Computed values

When the reaction O-[C3H9Si]* + MoOF4 → O-MoOF3* + [C3H9Si]F at a full inhibitor layer of (dimethylamino)trimethylsilane (bound by SiMe3(NMe2) + H* → SiC3H9* + C2H7N; 2.8 per nm²), less one molecule per cell, on non-crystalline SiO$_2$ with 4.1 surface OH groups per square nanometer (lateral cell area: 1.45 nm²) is calculated with r²SCAN+rVV10 (remark: one patch of a glass that a learned potential made; the slab has a lower form), the Si–F distance between the reacting atoms in the transition state is 1.95 Å, the Mo–O distance between the reacting atoms in the transition state is 2.11 Å, the Si–O distance between the reacting atoms in the transition state is 2.01 Å and the Mo–F distance between the reacting atoms in the transition state is 2.02 Å.